| Formula | System | Functional | Remark | Infrared intensity (per cell, field normal to the surface) [km/mol] |
|---|---|---|---|---|
| Si(001)-2×1 with all other surface sites capped by H | band of the antisymmetric Si-H stretch of SiH2 bonded to Cl and Si (one mode per cell) at the reacting site after the step SiH2Cl2(g) → SiH2Cl* + Cl* (at the two atoms of one dimer (bare Si and bare Si)), computational cell 2.4 nm² in area | rev-vdW-DF2 | not checked against measurements; the product may have lower forms | 3.5 |
| hydroxylated (101) face of α-cristobalite SiO$_2$ with 4.9 OH nm⁻² present as single silanols | band of the bend of OH bonded to La and Si (the 3rd highest in wavenumber of 3 such; one mode per cell) at the reacting site after the step La-O-H* + HfCl4 → La-O-HfCl3* + HCl (earlier: LaCp3 binds at O-H and loses Cp as CpH, then H2O replaces the grafted group's Cp with OH, releasing CpH (twice)), computational cell 1.6 nm² in area | r²SCAN+rVV10 | not checked against measurements; the product may have lower forms | 0.9 |
| hydroxyl-covered (0001) face of alpha-Al$_2$O$_3$ with 15.3 bridged OH groups/nm² | band of the O-H stretch of weakly hydrogen-bonded OH bonded to two Al (one mode per cell) at the reacting site before the step O-MoCl4* + H2O → O-MoCl3(OH)* + HCl (earlier: MoCl5 binds at O-H and loses Cl as HCl), computational cell 1.4 nm² in area | r²SCAN+rVV10 | not checked against measurements | 120 |
| amorphous InGaZnO4 with 6.9 OH per nm² | band of the wag of SiH2 bonded to two O (mixed with the antisymmetric Si-O stretch of O bonded to Ga and Si; one mode per cell) at the reacting site after the step O-H* + O-SiH2(NEt2)* → (O)2SiH2* + HNEt2 (earlier: SiH2(NEt2)2 binds at O-H and loses NEt2 as HNEt2), 1.2 nm² cell | PBEsol | not checked against measurements; one small patch, and a learned potential made the glass; the product may have lower forms | 0.1 |
| adsorbate-free Ru(0001) | band of the up-and-down vibration of H bonded to three Ru (one mode per cell) at the reacting site after the step NH2* → NH* + H* (earlier: NH2 is adsorbed alone), computational cell 1.0 nm² in area | PBEsol | not checked against measurements; the product may have lower forms | 0.1 |
| β-Si$_3$N$_4$(0001) surface terminated with 6.0 NH$_2$ and 6.0 NH per nm² | band of the C-C stretch of CH bonded to two C (mixed with the bend of CH bonded to two C; the highest in wavenumber of 3 such; 2 modes per cell) at the reacting site after the step N-H* + SiPh(OMe)3 → N-SiPh(OMe)2* + MeOH, computational cell 1.5 nm² in area | r²SCAN+rVV10 | not checked against measurements; the product may have lower forms | 0.2 |
| GaAs(110) passivated with one OH group on every outermost Ga and one H atom on every outermost As | band of the bend of OH bonded to Ga (5 modes per cell) at the reacting site before the step O-H* + MoO2Cl2 → O-MoO2Cl* + HCl, computational cell 1.4 nm² in area | rev-vdW-DF2 | not checked against measurements | 77 |
| OH-covered monoclinic HfO$_2$($\bar{1}$11) (2.3 terminal OH nm⁻², 2.3 bridging OH nm⁻²) | band of the antisymmetric C-H stretch of CH2 bonded to Al and C (mixed with the antisymmetric C-H stretch of CH3 bonded to C; one mode per cell) at the reacting site after the step O-H* + AlEt3 → O-AlEt2* + C2H6, computational cell 1.3 nm² in area | r²SCAN+rVV10 | not checked against measurements; the product may have lower forms | 0.3 |